formula  case  functional  remark  initial-state S 2p binding-energy shift (relative to the mean line inside the monolayer WS2) [eV]
1L WS2 covered by amorphous HfO2  model's only S atom bonded to three W and one Hf in the monolayer WS2 in a stack  PBEsol on HSE06+D3(BJ) geometries  atoms' shifts narrowly missed their lab check; one small model of the interface  0.34